First-principles data

r2SCAN meta-GGA predicts that monoclinic CaCuO12P4 in C2/c, #15 (evaluated at temperature T = 300 K) has a median τ_ph (heat carriers) of 4.6 ps. r2SCAN meta-GGA gives Na6(SO4)2ClF in Fm-3m (at 300 K) a median τ_ph (heat carriers) of 2.1 ps. r2SCAN meta-GGA predicts that K2AuPO4 in P21/m (at 300 K) has a median τ_ph (heat carriers) of 7.8 ps. r2SCAN meta-GGA gives monoclinic AgO8PdS2 in C2/m, #12 (evaluated at temperature T = 300 K) a median lifetime of phonons carrying heat along the best-conducting direction of 1.5 ps. r2SCAN meta-GGA gives Cs3(B12H12)I in R-3m (at 300 K) a median τ_ph (heat carriers) of 2.2 ps. r2SCAN+U predicts that eldfellite-type NaO8S2V (evaluated at temperature T = 300 K) has a median phonon lifetime (heat-carrying modes, minimum-κ direction) of 1.4 ps. r2SCAN meta-GGA gives monoclinic AlKO12P4 in C2/m, #12 (evaluated at temperature T = 300 K) a median lifetime of phonons carrying heat along the best-conducting direction of 2.3 ps. r2SCAN meta-GGA predicts that monoclinic B2Na3O6Sc in P21/c, #14 (evaluated at temperature T = 300 K) has a median phonon lifetime (heat-carrying modes, minimum-κ direction) of 0.93 ps. r2SCAN+U predicts that monoclinic BaO8V3 in P21/m, #11 (evaluated at temperature T = 300 K) has a median lifetime of phonons carrying heat along the best-conducting direction of 0.68 ps. r2SCAN meta-GGA predicts that monoclinic BIN2Sr2 in P21/m, #11 (evaluated at temperature T = 600 K) has a median lifetime of phonons carrying heat along the best-conducting direction of 2.9 ps. r2SCAN meta-GGA predicts that monoclinic BaO8P2Pt in C2/m, #12 (evaluated at temperature T = 300 K) has a median lifetime of phonons carrying heat along the best-conducting direction of 2.2 ps. r2SCAN meta-GGA gives α-NaO3V (evaluated at temperature T = 300 K) a median phonon lifetime (heat-carrying modes, minimum-κ direction) of 2.2 ps. r2SCAN meta-GGA gives In2(HPO3)3 in P63/m (at 300 K) a median phonon lifetime (heat-carrying modes, minimum-κ direction) of 18 ps. r2SCAN meta-GGA gives triclinic B4CaF2O6 in P-1, #2 (evaluated at temperature T = 300 K) a median phonon lifetime (heat-carrying modes, minimum-κ direction) of 2.9 ps. r2SCAN+U gives RbFe(SO4)2 in P-3 (at 300 K) a median phonon lifetime (heat-carrying modes, minimum-κ direction) of 5.0 ps. r2SCAN meta-GGA gives triclinic CuO4Se in P-1, #2 (evaluated at temperature T = 300 K) a median lifetime of phonons carrying heat along the best-conducting direction of 5.2 ps.